Calculated properties

1. thermal ALD of MoSi2 on Si-terminated hexagonal MoSi2(10-11) from Mo(C6H6)2, then Si3H8, doses: 10 Pa for 2 s then 100 Pa for 10 s, with 5 s purges: a mean-field microkinetic model on r2SCAN+rVV10//rev-vdW-DF2 (worse than guessing on published processes) (remark: this model missed its lab check; the model has no sink for the precursor's carbon, so any that stays limits growth; no growth of MoSi2; that may be false, as this functional puts deposition too far uphill; the lack of growth may be false, as a ligand can't leave in the model) net Mo growth per cycle (100 °C) 0.00 atoms/nm², net Si growth per cycle (100 °C) 0.00 atoms/nm²